Computed values

zinc-blende GaAs (space group F-43m); perturbation theory (r2SCAN); electronic permittivity, as AMSET was given it 11.5